Calculated properties

- Ru2Al3 (space group No. 139), random substitution of ruthenium by fluorine, 6.0 per 100 lattice sites, or 15% of the Ru sites, atoms at rest, averaged over directions: PBEsol + Kubo-Greenwood (remark: many defects may have changed form on relaxing; not fully relaxed) residual electrical resistivity 173 μΩ-cm, residual resistivity per unit defect concentration 29 μΩ cm per % of sites
- 3C-SiC (space group F-43m), Au on Si's site, in its lowest form at each charge: HSE06 hybrid DFT (remark: the spin is unsure; not checked against measurements) ε(+1/0) − E_VBM at ΔV/V = -1.5% (hydrostatic) 0.581 eV, ε(+1/0) − E_VBM at ΔV/V = +1.5% (hydrostatic) 0.552 eV, thermodynamic transition level +1/0 above the valence band edge for -2% biaxial strain on (001), in the most stable defect orientation 0.583 eV, thermodynamic transition level +1/0 above the valence band edge for +2% biaxial strain on (001), in the most stable defect orientation 0.526 eV, CTL (+1/0) from the valence band edge at -1% strain, [110] uniaxial loading, most favourable orientation 0.557 eV, CTL (+1/0) from the valence band edge at +1% strain, [110] uniaxial loading, most favourable orientation 0.552 eV
- pristine molybdenum (110) substrate, Ta atom (bonded to 4 N, and to Mo of the surface) of intact adsorbed Ta(NtBu)(NEt2)3, coverage 0.65 per nm²: PBEsol ΔSCF on r²SCAN+rVV10 geometries (remark: not checked against measurements; less sure for a transition metal in a compound) core-level Ta 4f7/2 binding-energy shift (relative to Ta bonded to 4 N in gaseous Ta(NtBu)(NEt2)3, after adding the adsorbate-free surface's work function) -0.54 eV
- aqueous cleavage of the Al-O bond of Al(OH)2(H2O)-OSi(OH)3 (a cluster model of a silicate of Al) by oxalic acid, 3 further explicit waters, etchant at 1 mol/L, a path on which the metal first binds the new group: LC-ωPBE-D3(BJ)/SMD//B3LYP-D4 (remark: this method missed its lab check; includes the metal's uptake of water; the metal may hold too few waters; forms with a further bridge, which can be much lower, were left out) reactant-complex free energy at 25 °C, referenced to the free reactants -34.8 kJ mol⁻¹, Gibbs free energy change at 25 °C from the separated reactants to transition state 1 (Al-O bond-forming step) 4.5 kJ mol⁻¹
- CH2CHCH2 on Si-precovered (11.5 nm⁻²) Ni-terminated δ-Ni2Si(100), b<a<c, 1.05 nm² cell: RPBE//rev-vdW-DF2 (remark: the same calculation in rev-vdW-DF2 missed its lab check on clean surfaces; the surface itself rearranges) E_f (vs. CH4(g), H2(g)) 2.49 eV, E_ads − E_ads(clean surface), positive if weaker -0.45 eV
- pristine bixbyite-type In2O3(111), S atom (in SH; bonded to H, and to 2 In of the surface) of reacted H2S (split into SH (on In) and H (on O)), coverage 0.56 per nm²: PBEsol ΔSCF on r²SCAN+rVV10 geometries (remark: its lab check passed, but had no case like this; other products may be lower) S 2p3/2 core ionization energy (relative to the vacuum level of the surface with no adsorbate, calibrated using one experimental peak) 167.42 eV
- IM3 in the aqueous-phase attack of H2SO4 on the Zr-O bond of Zr(OH)3-OZr(OH)3 (ZrO2 cluster model), 3 further explicit waters, etchant at 1 mol/L, its parts already together, a path on which the metal first binds the new group; at this point: with the bond whole and a new group other than water on the metal: B3LYP-D4/C-PCM Zr-O bond distance (bond to the leaving group) 2.517 angstrom
- rutile GeO2 (P42/mnm) with F on 1.04% of the O sites (7.5×10²⁰ cm⁻³), periodic array of neutral dopants, at the undoped r2SCAN lattice, no spin-orbit coupling: r2SCAN meta-GGA (remark: not checked against measurements) band velocity renormalization v/v_undoped at the Fermi surface (corrected for Brillouin-zone folding) 1, unfolded spectral weight at the Fermi level 98 %, fluorine admixture in the band at the Fermi energy 0.4 %, site-projected band weight at the Fermi surface (replaced atom, before doping) 0.5 %
- amorphous In-Ga-Zn oxide (In:Ga:Zn = 2:3:1), Ga atom (bonded to 4 O at 1.80 to 1.98 Å), defect-free, quenched sample 6: r²SCAN with semicore states (remark: such values missed their lab check; a learned potential made the glass) nuclear quadrupole coupling constant C_Q of ⁷¹Ga 26.9 MHz
- (-111) face of bare monoclinic ZrO2, ordered monolayer of the thiol C6H5F9S (R-SH → RS* + H*, R = 1H,1H,2H,2H-perfluorohexyl, H* on a surface anion), 3.38 molecules per nm², 3 per cell: rev-vdW-DF2 (remark: this kind of calculation missed its lab check; protons moved, so the layer isn't quite the equation's product) d_SAM (top uncoated-surface atom to top adsorbate atom, excl. H) 8.1 angstrom
- gaseous Ta(NtBu)Cl, name: (tert-butylimido)chlorotantalum: G0W0@ωB97X-D3(BJ)//ωB97X-D3(BJ) (remark: not checked against measurements; spin-contaminated) binding energy of occupied level 1, counted from the highest, with levels of like energy grouped 7.3 eV, binding energy of occupied level 2, counted from the highest, with levels of like energy grouped 9.8 eV, binding energy of occupied level 3, counted from the highest, with levels of like energy grouped 12.0 eV, binding energy of occupied level 4, counted from the highest, with levels of like energy grouped 12.1 eV, binding energy of occupied level 5, counted from the highest, with levels of like energy grouped 12.3 eV, binding energy of occupied level 6, counted from the highest, with levels of like energy grouped 12.7 eV
- gaseous AlCl2(Me-amd), name: dichloro(N,N'-dimethylacetamidinato)aluminium: G0W0@ωB97X-D3(BJ)//ωB97X-D3(BJ) (remark: not checked against measurements) binding energy of occupied level 14, counted from the highest, with levels of like energy grouped 15.5 eV, binding energy of occupied level 15, counted from the highest, with levels of like energy grouped 16.5 eV, binding energy of occupied level 16, counted from the highest, with levels of like energy grouped 17.2 eV, binding energy of occupied level 17, counted from the highest, with levels of like energy grouped 17.3 eV, binding energy of occupied level 18, counted from the highest, with levels of like energy grouped 18.4 eV, binding energy of occupied level 19, counted from the highest, with levels of like energy grouped 22.0 eV
- zinc monoselenide, V_{Zn}, in its lowest form at each charge: HSE06 hybrid DFT (remark: not checked against measurements) lowest of the three principal elastic dipole components, charge -1, Fermi level pinned to the VBM (positive = lattice dilation) -6.3 eV, median eigenvalue of P_ij for q = -1 and E_F = E_v (positive = lattice expansion) -2.4 eV, largest principal value of the elastic dipole tensor in charge state -1 with the Fermi level at the VBM (positive for lattice expansion) -2.4 eV
- hexagonal lanthanum sesquioxide, (N_{O}–Al_{La}) defect complex, charge 0, spin 1/2, on the O site with 6 La at a mean 2.73 Å, about Cs symmetry, nucleus: O with 4 La at 2.36 to 2.48 Å, 4.75 Å from the atom with the most spin: PBEsol on HSE06 geometries (remark: this charge is never the stable one) ¹⁷O isotropic hyperfine coupling constant -8.30 MHz, ¹⁷O anisotropic HFCC A_aniso (A∥ = A_iso + 2A_aniso) -4.89 MHz, electric quadrupole interaction constant eQV_zz/h of O-17 -0.53 MHz, ∫(ρ↑ − ρ↓) dV over the atom's Voronoi cell 0.032 electrons
- indium gallium zinc oxide (space group No. 10), (Sn_{In}–Li_{Zn}) defect complex, with its cations ordered, on the In site with 6 O neighbours at a mean 2.19 Å, net spin 1 μB at charge +1 and 0 μB at charge 0, in a metastable form at charge +1: HISS (remark: the pair isn't bound at some charges; from an extrapolated curve; such barriers missed their lab check, and real ones can be far lower) E_b (Marcus), electron capture, q = +1 0.77 eV, ΔE_b for hole capture, q = 0 (classical, from potential energy curves along the configuration coordinate) 0.05 eV, Marcus hole-capture barrier, q = 0 0.06 eV
- gaseous MgCp(vinyl)⁻, doublet, anion of: (cyclopentadienyl)(vinyl)magnesium: ωB97X-D3(BJ) (remark: the ion is at best metastable) minimum Mg–C distance between central atom and ligand 2.147 angstrom, longest Mg(center)–C(ligand) distance 2.461 angstrom, C–Mg–Cp(centroid) 125 deg
- ZrSiO4 (space group I41/amd), F on O's site, net spin 1 μB at charge 0 and 0 μB at charge -1, in a metastable form at charge 0: HISS (remark: one charge is never the lowest (negative U); such values missed their lab check) PL FWHM (0 K, hole capture, initial charge -1) 0.80 eV
- single Sn atom adsorbed on Ru(0001) with a monolayer of H in the fcc hollow sites: transition-state theory on RPBE with r²SCAN+rVV10's prefactor (remark: the same calculation in r2SCAN+rVV10 missed its lab check on barriers) hop frequency per pathway in the easiest direction at 25 °C 68 s⁻¹, hop frequency per pathway in the easiest direction at 100 °C 9700 s⁻¹, hop frequency per pathway in the easiest direction at 250 °C 2.7e+06 s⁻¹, hop frequency per pathway in the easiest direction at 400 °C 6.3e+07 s⁻¹
- amorphous mixed oxide of indium, gallium and zinc in the atomic proportions 1:4:1, O atom (bonded to 1 In, 2 Ga and 1 Zn; 3.81 Å from the defect) at an O vacancy (charge 0; the missing O was bonded to 3 Ga; nearest metals Ga at 2.2 Å, Ga at 2.3 Å, Ga at 2.3 Å, Zn at 2.8 Å and Ga at 3.1 Å): LAK on r²SCAN geometries (remark: such values missed their lab check; a learned potential made the glass; includes a lasting rearrangement of the glass) ¹⁷O quadrupolar coupling constant C_Q -2.22 MHz
- Si–O bond cleavage in Si(OSiH3)3-OH (SiO2 cluster model) by HO2⁻ in aqueous solution with the anion's O–O bond left intact, 3 further explicit waters, etchant at 1 mol/L, an alternative to the lowest path found, associative path: ωB97M-V/C-PCM//B3LYP-D4 (remark: this method missed its lab check) largest free energy barrier at 25 °C measured from the reactants or any preceding minimum 70.4 kJ mol⁻¹
- orthorhombic strontium bismuth tantalum oxide (space group No. 36), Cr_{i}: r²SCAN with HSE06 band edges (remark: a lower state may be missing; less sure for a partly filled d or f shell; a charge may not be stable; the host's gap is unsure) transition level ε(+4/+3) measured from the VBM 2.24 eV, transition level ε(+4/+3) measured down from the CBM 1.53 eV, transition level ε(+3/+2) measured from the VBM 2.45 eV, transition level ε(+3/+2) measured down from the CBM 1.31 eV
- InAlP2 (space group No. 115), substitutional vanadium on the indium site: DD-RSH-CAM (remark: this method missed its lab check on levels) ZPL energy for hole capture by the -1 charge state 1.57 eV, d_FC (hole capture, initial charge state -1) 0.26 eV, mean phonon energy E_ph for capture of a hole by the -1 charge state 36 meV, lower-bound Huang-Rhys factor for capture of a hole by the defect with charge -1 7.1, classical activation energy for non-radiative capture of a hole by the defect with charge -1 1.66 eV, luminescence band maximum for radiative capture of a hole by the defect with charge -1 1.31 eV
- cleavage of the Si–Si bond in the Si cluster model SiH2(OH)-SiH3 by aqueous NH2O⁻, 3 further explicit waters, etchant at 1 mol/L, associative path: r²SCAN-D4/SMD//B3LYP-D4 (remark: this method missed its lab check; the change with temperature is unreliable) log₁₀(k_TST/s⁻¹) per bond (80 °C, [etchant] = 1 M) 6.9
- reactant complex of the gas-phase ligand exchange Pt(CH3)3Cp + AlCl3 → Pt(CH3)3Cl + AlCpCl2, singlet: r²SCAN-D4//ωB97X-D3(BJ) (remark: not checked against measurements) 298 K enthalpy referenced to the isolated reactants -71.6 kJ mol⁻¹
- CuAl2 (space group I4/mcm), randomly placed Hf atoms on Al sites, 2.9 per 100 lattice sites, or 4% of the Al sites: DFT (PBEsol) (remark: many defects may have changed form on relaxing) typical nearest-neighbor distance d(Hf–Hf) 5.19 angstrom, typical nearest-neighbor distance from Hf to Cu 2.71 angstrom, typical nearest-neighbor distance from Hf to Al 2.79 angstrom, typical nearest-neighbor distance d(Cu–Cu) 2.42 angstrom, typical nearest-neighbor distance from Cu to Al 2.51 angstrom, typical nearest-neighbor distance d(Al–Al) 2.70 angstrom
- a Ge dangling bond (backed by three Ge) near the interface of GeO2 on Ge(001), 1.5 Å into the Ge from interface 2, total charge 0, reaction: Ge• + NH3 → Ge-NH2 + H: HISS + transition-state theory with a kT/h prefactor (remark: one path at one site in one model; the bonds that change differ from those named; the released atom ends up bonded, not free; an end point may not be fully relaxed; may include a change elsewhere in the stack; not checked against measurements) log10(k_forward [s⁻¹]), ZPE included, at 125 °C -1.9, log10(k_forward [s⁻¹]), ZPE included, at 400 °C 4.4, log10 of the backward rate constant in s⁻¹, including ZPE correction, at 125 °C -3.1, log10 of the backward rate constant in s⁻¹, including ZPE correction, at 400 °C 3.7
- calcium disilicide (space group No. 166), defect formed when C substituted on the Ca site rearranges: DFT (PBEsol) (remark: not checked against measurements; a host atom left its site as it relaxed) relative formation energy of C (most stable site = 0) under extreme Ca-rich conditions, at which a native defect forms at no energy cost 4.55 eV, relative formation energy of C (most stable site = 0) under extreme Si-rich conditions, at which a native defect forms at no energy cost 0.35 eV, defect formation energy relative to the lowest-energy C site, with chemical potentials halfway between their extremes 2.45 eV
- a-Ga-Zn-O (cation ratio Ga:Zn = 1:5), Zn atom (bonded to 4 O at 1.93 to 2.12 Å), defect-free, quenched sample 6: r²SCAN with semicore states (remark: such values missed their lab check; a learned potential made the glass) C_Q (e²qQ/h) of ⁶⁷Zn 24.9 MHz
- bare MgO(100), Cl atom (in Cl3Si; bonded to Si, and to Mg of the surface; Cl-Si 2.07 Å, Cl-surface Mg 2.68 Å) of the adsorbed product of the step Si2Cl6 → SiCl3* + SiCl3* (SiCl3 = trichlorosilyl), coverage 0.71 per nm²: PBEsol ΔSCF on r²SCAN+rVV10 geometries (remark: not checked against measurements; the product may have lower forms) ΔBE(Cl 2p3/2) vs. Cl bonded to Si in Si2Cl6(g) -1.50 eV
- a single Bi adatom on monolayer WSe2: transition-state theory on r²SCAN+rVV10 (remark: this method missed its lab check on barriers; only a scale, as the barrier is under 3 kT) hop frequency per pathway in the easiest direction at 25 °C 1.6e+11 s⁻¹, hop frequency per pathway in the easiest direction at 100 °C 1.8e+11 s⁻¹, hop frequency per pathway in the easiest direction at 250 °C 2.1e+11 s⁻¹, hop frequency per pathway in the easiest direction at 400 °C 2.3e+11 s⁻¹
- beta-gallium sesquioxide, Ca_{Ga}, on the 4i site with 6 O neighbours at a mean 2.00 Å: r2SCAN meta-GGA minimum Ca–O interatomic distance in charge state +1 2.14 angstrom, magnitude of the Ca displacement from its lattice site for defect charge +1 0.11 angstrom
- polar orthorhombic (Pca21) HfO2 with Ti on 12.5% of the cation sites, (111) film at 0% biaxial strain, one quasi-random Hf28Ti4O64 cell, uniform polarization reversal with oxygen crossing the cation planes, through Pbcm: DFT (PBEsol) (remark: the same calculation in r2SCAN+rVV10 missed its lab check; real films switch at far lower fields) intrinsic E_c from the steepest slope of the path (forward) 16.0 MV/cm, intrinsic switching field from the maximum slope of the energy path, backward 16.3 MV/cm